Task: estimate the r²SCAN result for Ag at the Σ5 (210)[001] symmetric tilt grain boundary in fcc Ir (most stable site, one solute atom per 0.83 nm²).
Answer: distance between the silver solute and its closest iridium neighbor 2.85 Å, QTAIM charge of the Ag solute 0.22 e and Voronoi volume of the Ag solute 17.7 Å3